DFT results

elpasolite Cs2NaSbCl6, neutral point defect Va_Sb, 40-atom supercell by r2SCAN (remark: doubtful: two programs disagree under PBEsol) → calculated widest gap near the Fermi level 2.953 eV
Sc3GaAlN5 (R3m) by GW (G0W0 from r2SCAN) → calculated widest gap near the Fermi level 1.700 eV, calculated gap between filled and empty levels 1.700 eV
LaYAl2 (P4/mmm) by PET-MAD-S 1.6 (machine-learned potential) → shear modulus (Hill average) 25.18 GPa, Young's modulus (Hill average) 65.12 GPa, elastic constant C11 62.24 GPa, elastic constant C12 41.53 GPa, elastic constant C13 49.78 GPa, elastic constant C33 72.49 GPa
Au3Cu (C2/m), point defect Hg_Au (site 2 of 3), 1 out of 24 by PBEsol → density of states within about 0.4 eV of the Fermi level 0.312 states/eV per atom
MgCN2 (Pnma), (010) face, slab thickness = 6.5 Å by r2SCAN+rVV10 → electron affinity 1.6 eV
Pt4Pd3 (Immm), (010) face, slab thickness = 3.9 Å by r2SCAN → surface energy 1.9 J/m²
Ga2Se3 (I4_1md) by r2SCAN+rVV10 → calculated widest gap near the Fermi level 2.281 eV, calculated gap between filled and empty levels 2.281 eV; vs measured: Ga2Se3 (phase not stated): band gap = 2.0 eV
Ti3Fe2Pd (P4/mmm), (110) face, slab thickness = 6.1 Å by PBEsol+DMFT → largest lasting moment of a d shell in the paramagnet 0.235 μB, largest instantaneous moment of a d shell 1.788 μB, mass enhancement of the quasiparticles 1.286
Zr2Ti2VN5 (I4mm), (110) face, slab thickness = 8.7 Å by r2SCAN → work function 2.4 eV
Ir2Rh9Co (P4/mmm), neutral point defect Va_Ir, 48-atom simulation cell, with respect to the elemental phases by r2SCAN (remark: not the ground state) → formation energy 1.6 eV
V18Cu2NiP3 (P3) by PBEsol → formation energy -0.4 eV per atom
Co2ZnAl3 (P4/mmm), (110) face, slab thickness = 8.1 Å by r2SCAN+rVV10 → surface energy 1.8 J/m²